- VMo2B4 (space group #71): r²SCAN 450 nm reflectance 46 %, 550 nm reflectance 54 %, 633 nm reflectance 62 %, 650 nm reflectance 64 %
- Ti4Fe3Co2 (space group #164): r²SCAN 450 nm reflectance 52 %, 550 nm reflectance 51 %, 633 nm reflectance 51 %, 650 nm reflectance 52 %
- La2Rh3Ga5 (space group #72): r²SCAN 450 nm reflectance 45 %, 550 nm reflectance 46 %, 633 nm reflectance 52 %, 650 nm reflectance 52 %
- BaNbRuAs2 (space group #119): r²SCAN 450 nm reflectance 42 %, 550 nm reflectance 38 %, 633 nm reflectance 43 %, 650 nm reflectance 44 %
- TiCu2Zn (space group #225): r²SCAN 450 nm reflectance 36 %, 550 nm reflectance 44 %, 633 nm reflectance 44 %, 650 nm reflectance 45 %
- L12 ZrPt3 (space group Pm-3m): r²SCAN 450 nm reflectance 60 %, 550 nm reflectance 55 %, 633 nm reflectance 60 %, 650 nm reflectance 61 %
- Ti6CP2 (space group #189): r²SCAN 450 nm reflectance 41 %, 550 nm reflectance 59 %, 633 nm reflectance 62 %, 650 nm reflectance 61 %
- FeNi7 (space group #225): r²SCAN 450 nm reflectance 63 %, 550 nm reflectance 67 %, 633 nm reflectance 70 %, 650 nm reflectance 70 %